Computed values

Calculations on a surface Ga atom (bonded to 3 O, and to Cl of the adsorbate; 0.3 Å below the adsorbate-free surface's top heavy atom; one of 5 alike) beside reacted TaCl5 (split into Cl4Ta (on Ga and O) and Cl (on Ga)) on bare (010)-oriented β-Ga2O3 surface (coverage 0.73 per nm²) with PBEsol ΔSCF on r2SCAN+rVV10 geometries (remark: its lab check passed, but had no case like this; the surface is metastable, as it has a lower form; other products may be lower) yield a gallium 2p3/2 core-electron binding energy shift (ΔCEBE) from the same level in the substrate of 0.24 eV.

Calculations on a surface Ga atom (bonded to 3 N, and to O of the adsorbate; level with the adsorbate-free surface's top heavy atom) beside intact adsorbed CoCp(CO)2 on clean GaN(10-10) (coverage 1.01 per nm²) with HSE06 ΔSCF on r2SCAN+rVV10 geometries (remark: its lab check passed, but had no case like this) yield a gallium 2p3/2 core-electron binding energy shift (ΔCEBE) from the same level in the substrate of 0.56 eV.